HSE06 run on KAs (Cmcm) finished: computed band gap = 0.00 eV
MS-B86bl run on Au2BrI (P42cm) finished: computed band gap = 1.41 eV
HSE06 run on Cu₂GeS₂Se (Imm2), +1% equibiaxial strain in (001) (remark: doubtful) finished: computed band gap = 0.70 eV
LDA run on RbNaLi₂Te₂ (P4mm) finished: computed band gap = 1.90 eV